DFT results

formula  symmetry  system  functional  largest screened d-shell local moment in the paramagnetic phase [μ_B]  largest equal-time local magnetic moment of any d shell [μ_B]
tetragonal GeMoO4  I41md  -  PBEsol+DMFT  1.701  2.147
rhombohedral CrLiSe2  R3m  -  PBEsol+DMFT  3.229  3.424
cubic VO2 (vanadium dioxide)  Fm-3m  fixed CrO2 cell  PBEsol+DMFT  1.004  1.552
rhombohedral FeTiO3  R3c  -  PBEsol+DMFT  3.779  3.816